In8AlGaP2As8 (space group Pm) by PET-OMat-S (machine-learned potential) -> shear modulus (Hill average) 28.52 GPa, Young's modulus (Hill average) 72.43 GPa, highest zone-centre vibration of the computed cell 329.4 cm⁻¹, energy of mixing from In4AlPAs4 and In4GaPAs4 in the R3m structure 0.204 meV/atom, Poisson's ratio (Hill average) 0.270, Vickers hardness (empirical estimate) 4.306 GPa
intermetallic CuAl4 (space group C2/m) by EAM (force field) -> shear modulus (Hill average) 58.45 GPa, Young's modulus (Hill average) 154.3 GPa, Poisson's ratio (Hill average) 0.320, longitudinal speed of sound in a polycrystal 7.465 km/s, transverse speed of sound in a polycrystal 3.842 km/s, elastic Debye temperature 526.7 K
SnSiGe2O8 (space group P-1) by SevenNet-0 (machine-learned potential) -> shear modulus (Hill average) 118.2 GPa, Young's modulus (Hill average) 299.1 GPa, highest zone-centre vibration of the computed cell 801.7 cm⁻¹, energy of mixing from SnGeO4 and SiGeO4 in the P21/c structure 33.21 meV/atom, Poisson's ratio (Hill average) 0.266, longitudinal speed of sound in a polycrystal 7.967 km/s
Na4Ag4SeSTe2 (space group I4mm) by PBEsol -> shear modulus (Hill average) 15.73 GPa, Young's modulus (Hill average) 41.47 GPa, highest zone-centre vibration of the computed cell 196.3 cm⁻¹, energy of mixing from Na2Ag2SeTe and Na2Ag2STe in the P4mm structure 0.575 meV/atom, Poisson's ratio (Hill average) 0.318, longitudinal speed of sound in a polycrystal 3.285 km/s
Mg2Si2AsP3 (space group C2) by PET-OMat-S (machine-learned potential) -> shear modulus (Hill average) 31.29 GPa, Young's modulus (Hill average) 81.24 GPa, highest zone-centre vibration of the computed cell 460.6 cm⁻¹, energy of mixing from MgSiP2 and MgSiAs2 in the I-42d structure 2.220 meV/atom, Poisson's ratio (Hill average) 0.298, longitudinal speed of sound in a polycrystal 6.485 km/s
MgZnSnGeO6 (space group R3) by PBEsol -> shear modulus (Hill average) 64.74 GPa, Young's modulus (Hill average) 170.6 GPa, elastic constant C11 308.7 GPa, elastic constant C12 137.7 GPa, elastic constant C13 79.85 GPa, elastic constant C33 224.7 GPa
TaVTeSe7 (space group P1) by PET-OMat-S (machine-learned potential) -> shear modulus (Hill average) 29.09 GPa, Young's modulus (Hill average) 71.67 GPa, highest zone-centre vibration of the computed cell 276.1 cm⁻¹, energy of mixing from TaVTe8 and TaVSe8 in the P422 structure -3.596 meV/atom
cadmium zinc oxide CdZn5O6 (space group P3m1) by SevenNet-0 (machine-learned potential) -> shear modulus (Hill average) 32.79 GPa, Young's modulus (Hill average) 90.40 GPa, elastic constant C11 166.6 GPa, elastic constant C12 102.4 GPa, elastic constant C13 93.62 GPa, elastic constant C33 204.4 GPa
silver indium bismuth oxide Ag3In2BiO6 (space group C2/m) by MACE-MPA-0 (machine-learned potential) -> shear modulus (Hill average) 26.49 GPa, Young's modulus (Hill average) 72.53 GPa, highest zone-centre vibration of the computed cell 503.9 cm⁻¹, energy of mixing from AgInO2 and AgBiO2 in the R-3m structure 4.358 meV/atom, Poisson's ratio (Hill average) 0.369, longitudinal speed of sound in a polycrystal 4.212 km/s
Ga3AlAsP2Sb (space group Pmm2) by GFN1-xTB (tight binding) -> shear modulus (Hill average) 31.42 GPa, Young's modulus (Hill average) 81.09 GPa, highest zone-centre vibration of the computed cell 360.9 cm⁻¹, energy of mixing from Ga3AlAs3Sb and Ga3AlP3Sb in the Pmm2 structure -9.262 meV/atom
MgZnGe2O6 (space group Cm) by SevenNet-0 (machine-learned potential) -> shear modulus (Hill average) 40.36 GPa, Young's modulus (Hill average) 107.2 GPa, highest zone-centre vibration of the computed cell 754.1 cm⁻¹, Poisson's ratio (Hill average) 0.328, longitudinal speed of sound in a polycrystal 5.703 km/s, transverse speed of sound in a polycrystal 2.885 km/s
bismuth selenide Bi2Se3 (space group C2/m) by SevenNet-l3i5+D3(BJ) (machine-learned potential) -> shear modulus (Hill average) 15.49 GPa, Young's modulus (Hill average) 39.99 GPa, elastic constant C11 69.45 GPa, elastic constant C12 27.79 GPa, elastic constant C13 23.31 GPa, elastic constant C33 29.93 GPa; vs observed: Bi2Se3 (R-3m): Young's modulus 110.2 GPa (Se-deficient, Bi-rich, c-axis-oriented film on InP(111), nanoindentation)
B1 LiH by PBEsol+D3(BJ) -> shear modulus (Hill average) 52.15 GPa, Young's modulus (Hill average) 110.2 GPa, elastic constant C11 110.1 GPa, elastic constant C12 7.05 GPa, elastic constant C44 52.57 GPa; vs observed: shear modulus 35 GPa (polycrystal, 298 K, 7Li isotope, ultrasound), Young's modulus 79.3 GPa (polycrystal, 298 K, 7Li isotope, Voigt average of single-crystal constants, ultrasound), C11 67.2 GPa (298 K, adiabatic, 7Li isotope), C12 14.93 GPa (single crystal, 298 K, 7Li isotope, adiabatic), C44 47.2 GPa (0 K, adiabatic, 7Li isotope)
indium aluminum gallium nitride In6AlGaN8 (space group Cm) by GFN1-xTB (tight binding) -> shear modulus (Hill average) 32.70 GPa, Young's modulus (Hill average) 86.51 GPa, highest zone-centre vibration of the computed cell 471.6 cm⁻¹, energy of mixing from In3GaN4 and In3AlN4 in the Pm structure -6.522 meV/atom
intermetallic CoNiAl2 (space group P21) by MACE-MPA-0 (machine-learned potential) -> shear modulus (Hill average) 82.55 GPa, Young's modulus (Hill average) 210.5 GPa, Poisson's ratio (Hill average) 0.275, longitudinal speed of sound in a polycrystal 6.735 km/s, transverse speed of sound in a polycrystal 3.751 km/s, elastic Debye temperature 541.1 K
Ga4SbAs3 (space group P-43m) by PBEsol -> shear modulus (Hill average) 37.21 GPa, Young's modulus (Hill average) 93.60 GPa, energy of mixing from GaSb and GaAs in the F-43m structure 22.51 meV/atom, Poisson's ratio (Hill average) 0.258, Vickers hardness (empirical estimate) 5.618 GPa, longitudinal speed of sound in a polycrystal 4.628 km/s